Calculated properties

* TaWGe$_{2}$Si$_{2}$ in No. 12: PBE frequency of the lowest Γ-point optical mode (negative values denote imaginary frequencies) 129.8 cm^-1
* NbVO$_{5}$ in No. 31: SevenNet-l3i5 (machine-learned potential) frequency of the lowest Γ-point optical mode (negative values denote imaginary frequencies) 19.63 cm^-1
* CoNiB in Ima2: PET-OMat-S (machine-learned potential) frequency of the lowest Γ-point optical mode (negative values denote imaginary frequencies) 150.0 cm^-1
* IrPdGe$_{2}$ in No. 26: PBEsol frequency of the lowest Γ-point optical mode (negative values denote imaginary frequencies) 79.07 cm^-1
* TiNiSi2 in Pmmn: PET-OMat-S (machine-learned potential) frequency of the lowest Γ-point optical mode (negative values denote imaginary frequencies) 128.3 cm^-1
* Ta$_{4}$RuNi in No. 97: MACE-MPA-0 (machine-learned potential) frequency of the lowest Γ-point optical mode (negative values denote imaginary frequencies) 49.62 cm^-1
* scandium aluminate in No. 12: SevenNet-0 (machine-learned potential) frequency of the lowest Γ-point optical mode (negative values denote imaginary frequencies) 119.8 cm^-1
* Nb2CO in P-6m2: SevenNet-0 (machine-learned potential) frequency of the lowest Γ-point optical mode (negative values denote imaginary frequencies) 94.75 cm^-1